Simulation summary

Calculations on YK$_3$F$_7$ (space group Cm) with r2SCAN meta-GGA yield a theoretical band gap E$_g$ of the nonmetallic spin channel of 7.70 eV.
With r2SCAN+U, we obtain for PdCu$_3$Rb$_2$F$_{12}$ (space group R-3m) an energy above the convex hull of 17 meV/atom and a density of 4.14 g/cm³.
Calculations on Co12Pt17 (space group I-43m) with r2SCAN meta-GGA yield a J$_s$ of 0.93 T and a spin polarization ratio at the Fermi level of -55 %.
With r2SCAN+rVV10, we obtain for AgPbBF$_6$ (space group P1) an Ag 4d orbital occupancy per atom of 9.9, a centre of gravity of the occupied Ag 4d states with respect to the top of the valence band of -1.05 eV, a Pb 6s orbital occupancy per atom of 1.9, a centre of gravity of the occupied Pb 6s states with respect to the top of the valence band of -5.44 eV, a Pb 6p orbital occupancy per atom of 0.6 and a centre of gravity of the occupied Pb 6p states with respect to the top of the valence band of -4.37 eV.
With r2SCAN+rVV10, we obtain for Ag2CdSnSe2S2 (space group C2) an elastic tensor component C$_{46}$ of -1.8 GPa.
With r2SCAN meta-GGA, we obtain for IrCr$_2$C (space group P6$_3$/mmc) a free-carrier plasma energy without interband screening of 3.71 eV, an energy of the lowest plasmon mode of 11.71 eV, a plasmonic quality factor −ε$_1$/ε$_2$ at 633 nm of 0.07, a solar energy absorption of an opaque layer of 33 %, a luminous transmittance of a 10 nm thick film of 11 % and an average interband ε₂ between 800 and 2500 nm of 65.
With r2SCAN meta-GGA, we obtain for AgCuPd$_2$Mg$_4$ (space group R-3m) a volume-normalized absorption cross section of a small nanosphere in water (400–700 nm) of 27 μm²/μm³ and a volume-normalized absorption cross section of a small nanosphere in water (700–1350 nm) of 0.97 μm²/μm³.
With r2SCAN meta-GGA, we obtain for HfSe (space group P6$_3$/mmc) an electronic density of states at the Fermi level N(E$_F$) of 0.28 per eV per atom.
With r2SCAN+rVV10, we obtain for stannite Cu2CdSiTe4 (space group I-42m) a conduction-band effective mass of 0.22 mₑ.
Calculations on Ga$_5$Rh$_3$Ca$_2$ (space group Ibam) with r2SCAN meta-GGA yield a colour parameter L* of 78, a redness (a*) of 1, a CIELAB b* (+ yellow, − blue) of 6 and a chroma (C*$_{ab}$) of 6.
Calculations on ScRh2Ga (space group Fm-3m) with r2SCAN meta-GGA yield a 450 nm reflectance of 43 %, a 550 nm reflectance of 48 %, a 633 nm reflectance of 55 % and a 650 nm reflectance of 55 %.
Calculations on NbCrAlC (space group P63mc) with r2SCAN meta-GGA yield a size of the Cr NMR quadrupolar coupling C$_Q$ of 6.20 MHz, a maximum chromium nuclear quadrupole resonance (NQR) frequency of 3.18 MHz, a principal EFG component V$_{zz}$ at the Al site of -3.91 ×10²¹ V/m², a η$_Q$(Al) of 0.04, a size of the Al NMR quadrupolar coupling C$_Q$ of 13.8 MHz and a maximum aluminum nuclear quadrupole resonance (NQR) frequency of 4.15 MHz.